DFT results

Ti3Ni3Cd2Si in Amm2 was studied in DFT (PBEsol), where its crystal density equals 7.332 g/cm³, its average nearest-neighbour interatomic distance equals 2.446 Å, its cell parameter a equals 3.133 Å, its lattice constant b equals 11.93 Å, its cell parameter along the c axis equals 6.941 Å and its mean bond length at the Cd site for 12-fold coordination equals 2.837 Å.

Within PET-MAD-S 1.6 (machine-learned potential), a sheet of MoW3S4Te4 (remark: doubtful: the cell and its end members may not have kept one structure) is found to have a mixing energy relative to isostructural WSTe and MoSTe sheets of 2.961 meV atom⁻¹.